First-principles data

1. the reaction CHOH* → COH* + H* on N/Ti-terminated TiN(100): optB88-vdW//rev-vdW-DF2 (remark: not checked against measurements) reaction energy (each species adsorbed separately) 1.02 eV
2. a-Si₃N₄ with 4.3 NH₂/nm² and 4.3 NH/nm², reaction [C4H7O2]* + MoCl5 → Cl* + [C4H7O2]MoCl4 at a full inhibitor layer of butanoic acid (bound by nPrCOOH + NH2* → C4H7O2* + NH3; 4.3 per nm²), less one molecule per cell,, 1.16 nm² periodic slab model: rev-vdW-DF2//r2SCAN+rVV10 (remark: not checked against measurements; its edge-sharing tetrahedra may be unusually reactive; one patch of a glass that a learned potential made; the slab has a lower form) reaction energy (from the separated reactants to the adsorbed products) -0.71 eV
3. reaction Al(CH3)2Cl* → Al(CH3)2* + Cl* on Al-terminated θ-CuAl2(001) precovered with 6.8 CH3 per nm², periodic surface cell of 1.46 square nanometres: rev-vdW-DF2 (remark: this method puts whole depositions too far uphill; the surface itself rearranges; the layer rearranges into a higher form than its reference, and a lower one may exist) reaction energy (each species adsorbed separately) 0.57 eV
4. formation of HCl* and Si* from SiCl* and H* on the Si-terminated IrSi (011) facet (axis convention b < a < c): optB88-vdW//rev-vdW-DF2 (remark: not checked against measurements) reaction energy (each species adsorbed separately) 1.13 eV
5. the reaction CH2* + O* → CH* + OH* on Mo(321): rev-vdW-DF2 (remark: not checked against measurements) reaction energy (each species adsorbed separately) 0.09 eV
6. clean Si(001)-2×1, strained by −1.5% in its plane, reaction As (second layer) + Si (top layer) → As (top layer) + Si (second layer) (direct exchange between the top two layers; the two bonded atoms swap places directly, with no adatom or vacancy to help), 2.29 nm² cell: rev-vdW-DF2//r2SCAN+rVV10 (remark: not checked against measurements) reaction energy -0.92 eV
7. reaction CH2C* → CH2* + C* on Si-terminated ZrSi2(021) (axes c < a < b): r2SCAN+rVV10//rev-vdW-DF2 (remark: not checked against measurements) reaction energy (each species adsorbed separately) -0.53 eV
8. methylated amorphous SiO2 (a model of SiOCH), with 2.8 Si-CH3 and 1.4 OH per nm², reaction imidazole → N2C3H3* + H* (by N-H scission, opening one of the surface's Si-O bonds), 1.45 nm² cell: rev-vdW-DF2//r2SCAN+rVV10 (remark: not checked against measurements; one patch of a glass that a learned potential made; the slab may have a lower form) reaction energy (from the separated reactants to the adsorbed products) 0.95 eV
9. the reaction Rh(acac)(CO)2* → Rh(CO)2* + acac* on Al/Rh-terminated RhAl(110), acac: acetylacetonate: r2SCAN+rVV10//rev-vdW-DF2 (remark: this method puts whole depositions too far uphill) reaction energy (each species adsorbed separately) -0.65 eV
10. reaction Sc(acac)2* + H* → Sc(acac)* + Hacac* on Al/Sc-terminated Al3Sc(111), Hacac: acetylacetone (enol), acac: acetylacetonate: r2SCAN+rVV10//rev-vdW-DF2 (remark: this method puts whole depositions too far uphill) reaction energy (each species adsorbed separately) 1.89 eV
11. dissociation of adsorbed SiCl₂ into adsorbed SiCl and an adsorbed Cl atom on Si-terminated PtSi(011) (axes b < a < c): rev-vdW-DF2 (remark: not checked against measurements) reaction energy (each species adsorbed separately) -0.47 eV
12. Ni(CH₂CHCH₂)₂* + O* -> Ni(CH₂CHCH₂)(CH₂CHCH)* + OH* on Ni (111): r2SCAN+rVV10//rev-vdW-DF2 (remark: this method puts whole depositions too far uphill) reaction energy (each species adsorbed separately) -0.49 eV
13. reaction Al(Me-amd)(CH3)2* → Al(Me-amd)(CH3)* + CH3* on Al-terminated RuAl(100), Me-amd: N,N'-dimethylacetamidinate: RPBE//rev-vdW-DF2 (remark: this method puts whole depositions too far uphill) reaction energy (each species adsorbed separately) -0.24 eV
14. C₂H₄* + O* -> CH₂CH* + OH* on Pt (111): optB88-vdW//rev-vdW-DF2 (remark: not checked against measurements) reaction energy (each species adsorbed separately) 0.14 eV
15. bare Ru(0001) surface, reaction AlCl3 → AlCl2* + Cl*, 1.01 nm² periodic slab model: optB88-vdW//r2SCAN+rVV10 (remark: not checked against measurements) reaction energy (from the separated reactants to the adsorbed products) -2.46 eV
16. otherwise hydrogen-covered silicon (001)-(2×1) surface, reaction GaCl3(g) → GaCl2* + Cl* (dissociative adsorption) at neighbouring atoms of two dimers in one row (bare Si and bare Si), 2.36 nm² simulation cell: HSE06-D3(BJ)//r2SCAN+rVV10 (remark: not checked against measurements) reaction energy (from the separated reactants to the product) -3.16 eV
17. CH₄* → CH₃* + H* on the Ni/Si-terminated NiSi(010) surface (lattice parameters b < a < c): rev-vdW-DF2 (remark: not checked against measurements) reaction energy (each species adsorbed separately) -0.56 eV
18. AlH(CH₃)(a) → Al(CH₃)(a) + H(a) on the Al-terminated (110) face of Al₃Ti: rev-vdW-DF2 (remark: this method puts whole depositions too far uphill) reaction energy (each species adsorbed separately) 0.03 eV
19. the reaction CO2* → CO* + O* on Si-terminated tetragonal MoSi2(112): r2SCAN+rVV10//rev-vdW-DF2 (remark: not checked against measurements) reaction energy (each species adsorbed separately) 0.05 eV
20. bare W(110), reaction Si(nBu)(OH)3 → C4H11O3Si* + H* (by C-H scission; Si(nBu)(OH)3 = butyltrihydroxysilane), 1.13 nm² cell: RPBE//r2SCAN+rVV10 (remark: not checked against measurements) reaction energy (from the separated reactants to the adsorbed products, with the surface annealed) -0.08 eV
21. the reaction ZnCl2* → ZnCl* + Cl* on Rh(111): RPBE//rev-vdW-DF2 (remark: this method puts whole depositions too far uphill) reaction energy (each species adsorbed separately) -0.49 eV
22. p(2×2) asymmetric-dimer structure of clean Ge(100), reaction SiH3Me → SiH2Me* + H* (SiH3Me = methylsilane), 1.28 nm² periodic slab model: r2SCAN+rVV10 (remark: not checked against measurements) reaction energy (from the separated reactants to the adsorbed products) -1.62 eV
23. the reaction NH3* → NH2* + H* on Al/Co-terminated CoAl(110): optB88-vdW//rev-vdW-DF2 (remark: not checked against measurements) reaction energy (each species adsorbed separately) -0.42 eV
24. amorphous SiBCN containing 8 atomic percent hydrogen (modeled as Si₂₈B₂₄N₅₄C₈H₁₀), reaction Si-N + H2 → Si-H + H-N of one molecule with one Si-N bond, at one representative 1.77 Å Si–N bond, attacked Si coordinated by 4 N, leaving N by 1 B and 2 Si at 110° and 130° to that bond: r2SCAN+rVV10 (remark: this method missed its lab check on reaction energies; the glass is a bond-switching model; other bonds change too; this glass's gap and easiest reactions may be those of defects; the attacked bond doesn't fully break) reaction energy (from the free gas and the empty glass, negative if favourable) 1.05 eV
25. vitreous Y₂O₃, reaction Y-O + H2O → Y-OH + H-O of one molecule with one Y-O bond, for one 2.49 Å bond chosen as representative, with 5 O around the Y under attack and 4 Y around the leaving O, at 102°, 114° and 115° to the bond: r2SCAN+rVV10 (remark: this method missed its lab check on reaction energies; a learned potential made the glass; other bonds change too; the search is unsure in glasses with a metal; the molecule falls apart with no barrier; the attacked bond doesn't fully break) reaction energy (from the free gas and the empty glass, negative if favourable) 0.53 eV
26. F-covered Nb(110) (0.8 F atoms per nm² on the terrace), etch step *NbF4 + *F → NbF5(g) (the Nb is an adatom, and takes F from the terrace), in-plane supercell area: 1.23 nm2: RPBE//r2SCAN+rVV10 (remark: not checked against measurements; other bonds change too) reaction energy (to the separated products) 1.96 eV, reaction energy (to the adsorbed products, before desorption) 0.11 eV, desorption energy of the gaseous product 1.85 eV
27. the reaction SiCl2CH2CHCH2* → SiClCH2CHCH2* + Cl* on Si-terminated MnP-type RhSi(011) (axes b < a < c): optB88-vdW//rev-vdW-DF2 (remark: not checked against measurements) reaction energy (each species adsorbed separately) -0.43 eV
28. m-ZrO₂(1̄11) hydroxylated with 4.5 bridging OH nm⁻², reaction O-H* + Ru(tmm)(CO)3 → O-Ru(CO)3(tmm·H)* (Ru(tmm)(CO)3 = tricarbonyl(trimethylenemethane)ruthenium) at a full inhibitor layer of butanethiol (bound by BuSH + OH* → C4H9S* + H2O; 3.0 per nm²), less one molecule per cell,, 1.33 nm² periodic slab model: r2SCAN+rVV10 (remark: not checked against measurements; other bonds change too) reaction energy (from the separated reactants to the adsorbed products) -0.26 eV
29. SiCl₃CH₃(a) → CH₃(a) + SiCl₃(a) at the Si-terminated NbSi₂(101̄2) surface: RPBE//rev-vdW-DF2 (remark: not checked against measurements) reaction energy (each species adsorbed separately) 0.02 eV
30. amorphous HfO₂ film surface with an areal OH density of 6.7/nm², reaction CH3O3S* + H* → MeSO3H at a full inhibitor layer of methanesulfonic acid (bound by MeSO3H + OH* → CH3SO3* + H2O; 4.2 per nm²), 1.19 nm² periodic slab model: HSE06-D3(BJ)//r2SCAN+rVV10 (remark: r2SCAN+rVV10 missed its lab check on layers' densities and losses; one patch of a glass that a learned potential made) reaction energy (to the separated products) 2.38 eV
31. amorphous Al2O3 with 7.2 OH per nm², reaction Mo(MeCp)(CO)2(NO) → Mo(MeCp)(CO)(NO)* + CO (Mo(MeCp)(CO)2(NO) = dicarbonyl(methylcyclopentadienyl)(nitrosyl)molybdenum) at a full inhibitor layer of aniline (bound by aniline + OH* → C6H6N* + H2O; 4.5 per nm²), less one molecule per cell,, 1.11 nm² cell: optB88-vdW//r2SCAN+rVV10 (remark: not checked against measurements; one patch of a glass that a learned potential made; the slab has a lower form) reaction energy (from the separated reactants to the separated products) 1.82 eV
32. bare Al(111) surface, etch step ClF3(g) → Cl (on 1 Al) + 2 F (each on 1 Al) + F (on 2 Al) (ClF3 breaking its Cl-F bond), in-plane supercell area: 1.10 nm2: RPBE//r2SCAN+rVV10 (remark: not checked against measurements) reaction energy (from the separated reactants to the product) -10.86 eV